DFT results

PBEsol gives Co substituting for Ti at the (011) twin boundary in C54 TiSi₂ (0.88 solute atoms per nm², with a the shortest axis and c the longest) (remark: not checked against measurements; the solute's site lies off the boundary plane) a segregation energy from the same sort of site in bulk TiSi2 (negative if bound) (most stable site) of 0.04 eV.